DFT results

Compound; Symmetry; Case; lab value; Method; Remark; Result
Sc4CSb2; I4/mmm; -; -; DFT-r2SCAN; -; heat of formation -0.99 eV atom⁻¹
Fe₅Ga₂Si; P4/mmm; -; -; DFT-r2SCAN; -; net magnetization 1.46 μB/atom
VW₃; Fm3̄m; -; -; the Boltzmann equation for a metal (on r2SCAN's electron-phonon coupling, with PBEsol's spin-orbit correction); -; "r2SCAN electron mean free path at 300 K, including any spin-orbit correction 21.8 nm; r2SCAN electron-phonon resistivity at 300 K, SOC-corrected where applicable 5.12 μΩ-cm; ρ(300 K) for 8 nm × 8 nm wire (r2SCAN, SOC-corrected where applicable) 20.1 μΩ-cm; Drude relaxation time at 300 K (r2SCAN, with any spin-orbit correction) 23.3 fs; r2SCAN electrical resistivity anisotropy ratio (max/min, including any SOC correction) 1.00; minimum over directions of the phonon-limited resistivity ρ at 300 K (r2SCAN, with SOC correction if any) 5.12 μΩ-cm"
Zr3Ti2Ga3; P63/mcm; -; -; DFT-r2SCAN; the magnetic order is undecided; net magnetization 0.22 μB/atom
CsCl-type RhZn; -; -; -; phonons alone in r2SCAN, at 300 K; -; electron λ_mfp (300 K, r2SCAN) 17.2 nm
KNaNb2O6; Pm; -; -; G0W0 with the Bethe-Salpeter equation (from r2SCAN); -; "lowest direct exciton energy (G0W0+BSE) 3.68 eV; computed excitonic binding energy entering the optical bandgap 0.36 eV"
Fe₅Co₂₄; I4̄3m; -; -; DFT-r2SCAN; -; mean atomic volume 11.0 Å³ per atom
Y2InN; P63/mmc; -; -; DFT-r2SCAN; -; "elastic shear modulus 55 GPa; E-modulus 137 GPa"
In2PbTe; I-42d; (211) surface; -; r2SCAN+rVV10; -; surface energy γ 0.43 J/m²
cubic spinel cobalt ferrite; -; -; thermal conductivity 6.28 W/(m K) (inverse spinel, 298 K, approximate); Boltzmann equation in r2SCAN; without scattering by electrons or spins; "κ_L anisotropy (max/min) at 300 K from the r²SCAN phonon BTE 1.00; lowest directional κ_L at 300 K (r2SCAN, phonon BTE) 14.85 W/m·K; Tr(κ_L)/3 (r2SCAN, T = 300 K) 14.85 W/m·K"
BaH2; Pnma; -; -; DFT-r2SCAN; -; highest principal lattice thermal conductivity (LTC) at 300 K from an r2SCAN phonon BTE calculation 5.78 W/m·K
La₂CoGaO₆; R3̄; -; -; r2SCAN+U; -; heat of formation -2.80 eV atom⁻¹
Ca₄IrO₆; R3̄c; -; -; PBE0; the magnetic order is undecided; net magnetization 0.09 μB/atom
Cu₂MgSiSeS₃; Cm; (0 0 1) surface; -; DFT-r2SCAN; may be polar; surface energy γ 1.09 J/m²
PdPtB; Fdd2; (1 1 1) surface; -; DFT-r2SCAN; -; surface energy γ 1.50 J/m²
gamma-cuprous iodide; F4̄3m; -; electronic permittivity 5.5 (optical dielectric constant); DFT-r2SCAN; -; ε_elec from r2SCAN 5.75
ilmenite-type LN; R3̄; -; LiNbO3 (R3c): density 4700 kg/m³ (single crystal, trigonal 3m); DFT-r2SCAN; -; "ρ 4.41 g/cm³; energy relative to competing phases 31 meV/atom; cohesive energy 6.07 eV atom⁻¹"
La₃B₂N₅; P2₁/c; -; -; DFT-r2SCAN; -; net magnetization 0.00 μB/atom
Cd2GeSiP4; I-4; temperature: 600, bands: hse06, carriers: holes, doping: 19; -; strained cells' levels (r2SCAN, without spin-orbit coupling); -; hole deformation potential Ξ_h 1.0 eV
germanium monotelluride; Pnma; -; GeTe (R3m): refractive index 6 (polycrystal, 298 K, zero-frequency limit, electronic part only); HSE06, on the structure from r2SCAN+D4, of the electrons alone, at long wavelengths; -; "HSE06-calculated refractive-index anisotropy Δn 0.820; HSE06 refractive index 3.963"
Ta₂Co₆C; Fm3̄m; -; -; DFT-r2SCAN; -; heat of formation -0.07 eV atom⁻¹
Bi₂MgNb₂O₉; I4/mmm; -; -; r2SCAN+rVV10; -; "ρ 7.08 g/cm³; energy relative to competing phases 178 meV/atom; cohesive energy 5.57 eV atom⁻¹"
Nb3Si; I-4; -; -; DFT-r2SCAN; -; heat of formation -0.45 eV atom⁻¹
Cd2Ge2AsP3; C2; (100) surface; -; DFT-r2SCAN; -; surface energy γ 0.76 J/m²
NiSn₂; Fm3̄m; -; -; DFT-PBEsol; -; "ρ 8.27 g/cm³; energy relative to competing phases 2 meV/atom; density of states at the Fermi energy 0.40 per eV per atom"
1T-rhodium ditelluride; -; -; -; Ziman's formula (on r2SCAN's electron-phonon coupling, with PBEsol's spin-orbit correction); -; temperature coefficient of the phonon-limited resistivity at 300 K (r2SCAN, with any spin-orbit correction) 0.348 % per K
magnesium germanium phosphide; I4̄2d; -; -; r2SCAN+rVV10 with independent particles and HSE06's gap; -; "polarization anisotropy of the absorption onset 0.14 eV; IPA optical dielectric constant 8.27; theoretical maximum solar cell efficiency for a film 500 nm thick 5.2 %; absorption coefficient at 589 nm 0.00 per μm"
Ag2Ga2Te3Se; C2; -; -; HSEsol; -; total (electronic + ionic) dielectric constant 10.7
Cu2GeTeSe2; Imm2; -; -; DFT-r2SCAN; only rough, in a semimetal; median-to-maximum ratio of the plasma frequencies along the three principal axes 0.65
GaIrO₄; I4₁md; -; -; DFT-r2SCAN; -; net magnetization 0.00 μB/atom
SrPtCd; Pnma; -; -; DFT-r2SCAN; -; heat of formation -0.75 eV atom⁻¹
ordered Cd₀.₂₅Zn₀.₇₅S; Pmn2₁; -; -; perturbation theory (r2SCAN); -; high-frequency dielectric constant used as input to AMSET 5.4